First-principles data

r2SCAN meta-GGA gives hexagonal CaCdZn10 in P6/mmm (uniaxial strain ∥ [11-20]: +1.2%) (remark: doubtful) an E(ε) − E(0) of -0.707 meV per atom.

PET-MAD-S 1.6+D3(BJ) (machine-learned potential) predicts that In8Te2Se3S3 in P3m1 (-1.6% uniaxial strain along [1-100]) has an E(ε) − E(0) of 1.350 meV per atom and an applied uniaxial stress (σ > 0 for tension) of -0.910 GPa.

DFT-LDA gives Sn2Si3 in Cm (+2% biaxial strain in the (001) plane) an E(ε) − E(0) of 7.509 meV per atom and an average in-plane stress (σxx + σyy)/2 (tensile > 0) of 2.334 GPa.

SevenNet-l3i5 (machine-learned potential) gives monoclinic Zr2CoCu in Pm (uniaxial strain ∥ [001]: +1.5%) an E(ε) − E(0) of 0.444 meV per atom and an applied uniaxial stress (σ > 0 for tension) of 0.585 GPa.